Computed values

compound  theory  stacking-fault energy slope [mJ/m² per at.%]  stacking fault energy of the pure metal [mJ/m²]  volume change per solute atom [Å^3]
Au with La in solid solution  r²SCAN  -4.720  32.428  16.958
P in Cu  r²SCAN  -7.388  51.074  1.298
Ti with Zr in solid solution  r²SCAN  -3.190  349.498  6.159
Mg in Ag  r²SCAN  -0.593  18.212  0.629